According to PBE0-D3(BJ) on r2SCAN+rVV10 geometries, the reaction Si-O + H2O → Si-OH + H-O of one molecule with one Si-O bond in B/P co-doped amorphous silica (3 B and 2 P per 14 Si, Si28B6P4O75 supercell) (at one 1.66 Å bond selected for a low transition-state energy, attacked Si coordinated by 4 O, leaving O by 1 P and 1 Si, Si–O–P angle 123°) (remark: the same calculation in r2SCAN+rVV10 missed its lab check on reaction energies; the glass is a bond-switching model; other bonds change too; the molecule splits at another bond first) has a ΔE_rxn (vs. free molecule + empty glass, negative = favourable) of -0.33 eV.
According to LAK on r2SCAN geometries, the P42/mnm phase of SnO2 in which silicon substitutes for 2.08% of the tin atoms (5.7×10²⁰ dopants per cm³) (periodic dopants in charge state q = 0, undoped lattice parameters from r2SCAN, w/o SOC) (remark: not checked against measurements) has a ΔE_V on doping (host-core aligned) of 0.099 eV, a fraction of spectral weight preserved at the valence band edge of 78 %, a VBM weight on Si of 0.0 %, an energy shift of the bottom of the conduction band on doping, with the cores of the host atoms lined up of -0.031 eV, a band-unfolding weight of the CBM state of 100 % and a Si character at the bottom of the conduction band of 0.7 %.
According to r2SCAN on HSE06 geometries, the C interstitial in β-trisilicon tetranitride (charge -1, spin 1/2, about Cs symmetry, nucleus: Si with 3 N at 1.72 to 1.74 Å and 1 C at 1.85 Å, 2.52 Å from the atom with the most spin, mean of 2 alike) (remark: the isotropic part lacks core polarization) has a ²⁹Si Fermi contact term of -103 MHz and an anisotropic ²⁹Si hyperfine constant b (A∥ = a + 2b) of -5.09 MHz.
At the LAK on r2SCAN geometries level, an O atom (bonded to 3 In and 1 Zn; 3.18 Å from the defect) at an O vacancy holding two H (charge +2; as one H on metal and a hydroxyl; the missing O was bonded to 1 In and 3 Zn; nearest metals Zn at 1.8 Å, In at 2.0 Å, Zn at 2.4 Å, Zn at 2.4 Å and In at 3.6 Å) in amorphous indium gallium zinc oxide with an atomic ratio of In:Ga:Zn = 5:1:6 (remark: such values missed their lab check; a learned potential made the glass; includes a lasting rearrangement of the glass) shows a ¹⁷O C_Q of 2.22 MHz.